Calculated properties

Ru(0001) fully covered with fcc-site H, Ga atom (in a molecule with no bond to the surface; bonded to 3 C) of intact adsorbed GaEt3, coverage = 0.99/nm2 by r2SCAN ΔSCF on r2SCAN+rVV10 geometries (remark: its lab check passed, but had no case like this; its calibration, in a metal, may not carry over; a charge-transfer final state, so the main line may lie higher) → core-level Ga 2p3/2 binding energy (from the Fermi level, calibrated to one measured line) 1116.21 eV
one Sr atom on free-standing monolayer 1T-ZrS2 with one S vacancy in the upper face by r2SCAN+rVV10 (remark: not checked against measurements; assumes that the spin changes freely) → barrier to pass through the sheet from where it lands (from above) 3.64 eV, barrier to pass through the sheet from where it lands (from below) 3.76 eV, barrier to pass through the sheet from its deepest site 3.84 eV
clean (1-102)-oriented α-Al2O3 surface, O atom (bonded to H and C, and to Al of the surface; donating an H bond to O) of intact adsorbed MeOH, coverage = 0.82/nm2 by r2SCAN ΔSCF on r2SCAN+rVV10 geometries → core-level O 1s binding energy (from the vacuum level of the adsorbate-free surface, calibrated to one measured line) 538.69 eV, core-level O 1s binding-energy shift (relative to the substrate's own line) 2.67 eV, initial-state part of the O 1s shift (relative to the substrate's own line) 1.87 eV, final-state (screening) part of the O 1s shift (relative to the substrate's own line) 0.80 eV
adsorbate-free AlN(10-10), ordered monolayer of the carboxylic acid C5H10O2 (R-COOH → RCOO* + H*, R = butyl, H* on a surface anion), molecules packed at 3.24 per nm², 1 to a cell by BEEF-vdW on rev-vdW-DF2 geometries (remark: this kind of calculation missed its lab check; such changes were mostly too negative) → change in work function on coating (the step in the vacuum level, with no band bending) -1.41 eV
Si(111), with one OH on each top Si atom, ordered monolayer of the silanetriol C8H20O3Si (O-H* + R-Si(OH)3 → O-Si(OH)2R* + H2O, R = octyl), 3.91 molecules per nm², 2 per cell by BEEF-vdW on rev-vdW-DF2 geometries (remark: not checked against measurements; the silanes aren't cross-linked) → reaction energy per molecule (from the uncoated surface and the gas, negative if favourable) -0.96 eV
hydroxylated m-HfO2(-111) surface (OH coverage: 2.3 nm⁻² terminal, 2.3 nm⁻² bridging), band of the bend of OH bonded to Hf and Zr (the higher in wavenumber of 2 such; one mode per cell) at the reacting site after the step O-H* + ZrCl4 → O-ZrCl3* + HCl, lateral cell size 1.3 nm² by rev-vdW-DF2 (remark: not checked against measurements; the product may have lower forms) → infrared intensity (per cell, field normal to the surface) 62 km/mol
(111)-oriented polar orthorhombic HfO2 (space group Pca2_1) between short-circuited (0001)-oriented ruthenium electrodes, 6 cation planes thick, hcp Ru strained to fit the film, abrupt single-domain model, polarization counted from cubic fluorite, with 1/2 N added for each outermost cation at its top interface, polarized toward the top interface by RPBE on r2SCAN+rVV10 geometries (remark: the same calculation in HSE06 missed its lab check) → electron barrier (interface that the polarization points away from) 2.01 eV, electron barrier (interface that the polarization points toward) 2.33 eV, hole barrier (interface that the polarization points away from) 2.57 eV, hole barrier (interface that the polarization points toward) 2.25 eV
Si0.5Ge0.5(100)-(2×1), with one F on each dimer atom, etch step (*Ge)2(*GeF)SiF → the surface without it + SiF2(g) (SiF2 leaving, with its neighbour's F), at a site where one Si atom starts bonded to F at 1.59, Ge at 2.38, Ge at 2.39, Ge at 2.46 Å, 1.22 nm² cell by HSE06-D3(BJ)//r2SCAN+rVV10 (remark: r2SCAN+rVV10 missed its lab check on desorption; for the first to leave a perfect terrace; one random arrangement of the alloy) → reaction energy (to the separated products) 3.02 eV
niobium at the coincidence-lattice interface of rhodium (111) with the oxygen-terminated (0001) face of α-quartz SiO2, substituting for Rh 1.4 Å from the interface plane, towards the SiO2, one solute atom per 0.81 nm², matched at 13:4 surface cells, rotated by 13.9°, SiO2 strained by -1.5% and -1.5% by DFT (r2SCAN) (remark: not checked against measurements; an idealized interface, with no sites tried inside the SiO2; may depend strongly on the coverage) → segregation energy from a substitutional site in bulk Rh (negative if bound) -2.36 eV
luzonite Ga0.75Al0.25As, substitutional Re on the Ga site (Re_Ga), alloy with ordered site occupancies by hybrid DFT (HSE06) → highest stable charge 1 e
titanium nitride (Fm-3m), (100) cleavage with S replacing N atoms at the fracture plane, S at 2.79 atoms per nm² = 1 per 4 primitive cells of the plane, no net charge, cut between atomic planes spaced 2.12 Å, Ti+N on both sides, relaxed cleaved surface carrying S by DFT (r2SCAN) → work function (of the face with S) 3.89 eV
an O vacancy in amorphous In-Al-Zn oxide (In:Al:Zn = 3:1:2), mean over sites by DD-PBE0 + transition-state theory with r2SCAN prefactors (remark: a learned potential made the glass; not checked against measurements; in r2SCAN it would probably ionise first at most sites; a larger cell would probably lower r2SCAN's barrier at most sites) → log10 of the lowest-barrier hop's rate per second (charge 0, the vacancy moves, at 100 °C) -8.4, log10 of the lowest-barrier hop's rate per second (charge 0, the vacancy moves, at 250 °C) -2.0, log10 of the lowest-barrier hop's rate per second (charge 0, the vacancy moves, at 400 °C) 1.5
amorphous mixed oxide of indium, gallium and zinc in the atomic proportions 2:1:3, metal atom (of those within 4 Å) whose 1s level changes most at an O vacancy (charge +2) by r2SCAN ΔSCF (remark: not checked against measurements; a learned potential made the glass; without the cell's charged background, about 0.2 eV higher per unit of positive charge; some sites include a lasting rearrangement of the glass) → core-level Zn 2p binding-energy shift (relative to its element's mean in the defect-free film, lowest of 17 sites where that is Zn) -0.53 eV, core-level Zn 2p binding-energy shift (relative to its element's mean in the defect-free film, highest of 17 sites where that is Zn) 1.15 eV, core-level Zn 2p binding-energy shift (relative to its element's mean in the defect-free film, mean over the 5 sites where it's bonded to 3 O) 0.72 eV, core-level Zn 2p binding-energy shift (relative to its element's mean in the defect-free film, mean over the 11 sites where it's bonded to 4 O) 0.26 eV
NH2O⁻ (aq) cleavage of Si-H at an edge Si(OH)-H group of a 10-atom, H-passivated silicon cage representing a (100) surface, 3 extra explicit H2O, [etchant] = 1 M, associative pathway by ωB97M-V/C-PCM//B3LYP-D4 (remark: this method missed its lab check) → Gibbs energy of the reactant complex relative to the separated reactants (25 °C) -28.2 kJ/mol, Gibbs energy of the first transition state relative to the separated reactants (Si-O forms and H transfer, 25 °C) 16.1 kJ/mol, Gibbs energy of the intermediate relative to the separated reactants (adduct, 25 °C) -18.0 kJ/mol, Gibbs energy of the second transition state relative to the separated reactants (Si-H breaks and 2 H transfers, 25 °C) 25.7 kJ/mol, Gibbs energy of the product complex relative to the separated reactants (25 °C) -100.1 kJ/mol
aluminum fluoride, knocked-on fluorine atom, α-AlF3 structure, PKA bonded to 2 Al, 176-atom cell, T = 0 K, PKA direction [-0.58 -0.37 0.94 1], 82° off the closest bond direction, path passing 0.9 Å from the F atom 2.8 Å downstream, one run with E_PKA = 18.8 eV by RPBE on r2SCAN geometries (remark: not checked against measurements) → potential energy over the perfect crystal's (at the trajectory's highest frame) 12.65 eV
a-GaZnO (Ga:Zn = 1:2), O atom (bonded to 4 Zn; 2.97 Å from the defect) at an O vacancy (charge 0; the missing O was bonded to 1 Ga and 2 Zn; nearest metals Zn at 1.6 Å, Zn at 1.6 Å, Ga at 1.6 Å, Zn at 3.3 Å and Zn at 3.4 Å) by DFT (r2SCAN) (remark: not checked against measurements; a learned potential made the glass; with the core hole its sign may differ) → initial-state O 1s binding-energy shift (relative to its element's mean in the defect-free film) -0.01 eV, initial-state O 1s binding-energy shift (relative to the same atom without the defect) -0.25 eV
N on Si's site with added H near the interface of Si4O5N2 on Si(001), 2.1 Å into the Si from interface 1 by HISS (remark: one site in one model; includes a wider rearrangement of the stack; the passivant doesn't stay bonded at the defect; not checked against measurements) → passivation reaction energy (negative if exothermic) exchanging atoms with H2 molecules (Fermi level at mid-gap of Si) -0.87 eV
strontium and germanium co-doped zinc blende GaN, 12.5 at.% Sr and 12.5 at.% Ge on the cation sublattice, fully relaxed, single Ga36Sr6Ge6N48 SQS by DFT (LDA) (remark: the same calculation in HSE06 missed its lab check) → computed band gap (counting any defect levels) 0.76 eV
pristine Mo(110), band of the antisymmetric C-H stretch of CH3 bonded to three Mo (the lower in wavenumber of 2 such; one mode per cell) at the reacting site after the step AlMe3 → AlMe2* + Me*, lateral cell size 1.1 nm² by rev-vdW-DF2 (remark: not checked against measurements; the product may have lower forms) → infrared intensity (per cell, field normal to the surface) 0.0 km/mol
alpha-cristobalite SiO2 (101) surface carrying 4.9 × 10¹⁴ single silanols/cm², band of the rock of CH2 bonded to C and O (mixed with the bend of OH bonded to C and Hf; skeletal bend at OH bonded to C and Hf; the 3rd highest in wavenumber of 3 such; one mode per cell) at the reacting site after the step O-HfCl3* + glycol → O-HfCl2(OCH2CH2OH)* + HCl (earlier: HfCl4 binds at O-H and loses Cl as HCl), lateral cell size 1.6 nm² by r2SCAN+rVV10 (remark: the product may have lower forms) → share of the named motion in the band 38 %
β-Si3N4(0001) surface with 6.0 NH2/nm² and 6.0 NH/nm², reaction N-H* + N-Zr(NMe2)3* → (N)2Zr(NMe2)2* + HNMe2 (later ligand exchange; following N-H* + Zr(NMe2)4 → N-Zr(NMe2)3* + HNMe2; the grafted Zr is bonded to one NH and one NH2 of the surface), periodic cell with a 1.50 nm² cross section by transition-state theory on rev-vdW-DF2//r2SCAN+rVV10 (remark: r2SCAN+rVV10 missed its lab check on barriers; may be largely strain) → log10 of the rate constant of crossing the barrier in s⁻¹ (100 °C) 6.1, log10 of the rate constant of crossing the barrier in s⁻¹ (200 °C) 7.5, log10 of the rate constant of crossing the barrier in s⁻¹ (300 °C) 8.5, log10 of the rate constant of crossing the barrier in s⁻¹ (400 °C) 9.2
ordered Hf0.5Zr0.5O2 (Pc), Si-W pair (Si_Hf–W_Hf), polar orthorhombic, layer-by-layer Hf/Zr ordering on (001), defect charge +1, total spin 1/2, defect point group ≈ C1 by PBEsol on HSE06 geometries → net spin on all the Hf atoms 0.01 electrons, net spin on all the O atoms 0.24 electrons, net spin on all the Si atoms 0.00 electrons, net spin on all the W atoms 0.67 electrons, net spin on all the Zr atoms 0.07 electrons
BH2(ads) on Ir(111) with an initial acetylacetonate coverage of 3.1 per nm², 1.61 nm² cell, acac: acetylacetonate by rev-vdW-DF2 (remark: this method missed its lab check on clean surfaces; the layer rearranges into a lower form than its reference; an adsorbed state may be short-lived; the layer has a lower arrangement that the search missed; the search may have missed a lower arrangement of the layer) → formation energy (against BH3(g) and H2(g)) -1.80 eV
amorphous mixed oxide of indium, gallium and zinc in the atomic proportions 1:3:6, Ga atom (bonded to 5 O; 3.74 Å from the defect) at an O vacancy holding two H (charge +2; as one H on metal and a hydroxyl; the missing O was bonded to 2 Ga and 1 Zn; nearest metals Ga at 1.8 Å, Ga at 1.9 Å, Zn at 2.6 Å, Zn at 3.2 Å and Ga at 3.4 Å) by DFT (r2SCAN) (remark: not checked against measurements; a learned potential made the glass; without the cell's charged background, about 0.2 eV higher per unit of positive charge; with the core hole its sign may differ) → initial-state Ga 1s binding-energy shift (relative to its element's mean in the defect-free film) -0.11 eV, initial-state Ga 1s binding-energy shift (relative to the same atom without the defect) -0.03 eV
an uncharged 180° domain wall in an SnS-type monolayer of GeS, at +2% strain along the armchair axis with the other axis held, started on a row with an upper metal, two walls per 6 cells by r2SCAN+rVV10 (remark: not checked against measurements; the wall may be at a saddle, and functionals differ widely) → wall energy (negative if stripes are preferred) 238.07 meV/Å, peak polar displacement between the walls as a share of the uniform layer's 1.07
adsorbate-free RuAl(110), ordered monolayer of the thiol C12H23F3S (R-SH → RS* + ½ H2, R = 12,12,12-trifluorododecyl), molecules packed at 3.99 per nm², 1 to a cell by optB88-vdW on rev-vdW-DF2 geometries (remark: not checked against measurements; r2SCAN+rVV10's magnetism here may be an artefact; noisy by about 0.05 eV) → work function of the uncoated surface 4.92 eV
Co(EtCp)2 adsorbed on Si-terminated CoSi2(111) precovered with 4.7 I per nm², simulation cell of 1.49 nm² in the surface plane by r2SCAN+rVV10//rev-vdW-DF2 (remark: the same calculation in rev-vdW-DF2 missed its lab check on clean surfaces; includes a transfer of charge that depends on the cell, and is probably overstated) → adsorption energy (negative if bound) -1.40 eV, change in adsorption energy from the clean surface (positive if weaker) 0.56 eV
clean Si(001)-2×1, strained by +1.5% in its plane, neutral C atom on Si's site, periodic cell with a 2.44 nm² cross section by r2SCAN+rVV10 (remark: this method missed its lab check) → segregation energy from the ninth atomic layer to the second atomic layer (negative if favourable) -0.43 eV
adsorbed CH3F on Si–Ti-terminated C54-TiSi2(131) (lattice constants ordered a < b < c) by rev-vdW-DF2 → shortest bond from adsorbate F to surface Ti 2.15 Å, longest C-H bond length within the adsorbate 1.10 Å, C-F bond length within the adsorbate 1.45 Å
zinc-blende boron nitride, substitutional Co on the B site (Co_B), charge 0, spin 1, about Cs symmetry, nucleus: B with 4 N at 1.53 to 1.58 Å, 2.6 Å from the atom with the most spin, mean of 2 alike by r2SCAN on HSE06 geometries (remark: in a test radical the isotropic part was over 25% off the all-electron value) → isotropic ¹¹B hyperfine coupling a 1.25 MHz, axial ¹¹B hyperfine coupling b (A∥ = a + 2b) 1.24 MHz
amorphous mixed oxide of indium, gallium and zinc in the atomic proportions 2:3:1, O atom (bonded to 2 Ga and 1 Zn; 2.57 Å from the defect) at an O vacancy with one H 3.9 Å away (charge -1; as H on metal; the missing O was bonded to 1 In, 2 Ga and 1 Zn; the metals nearest to the vacant site are Zn at 1.5 Å, Ga at 1.8 Å, Ga at 2.1 Å, Zn at 2.6 Å and In at 3.6 Å) by LAK on r2SCAN geometries (remark: such values missed their lab check; a learned potential made the glass; metals trap two of the electrons, and in HSE06 such forms are almost never as stable as charge +1; the sign means little, as η is near 1) → quadrupole coupling C_Q of ¹⁷O 2.99 MHz
clean nickel (111) surface, ordered monolayer of the thiol C10H5F17S (R-SH → RS* + ½ H2, R = 1H,1H,2H,2H-perfluorodecyl), molecules packed at 2.75 per nm², 1 to a cell by rev-vdW-DF2 (remark: this kind of calculation missed its lab check; such changes were mostly too negative) → change in work function on coating -0.06 eV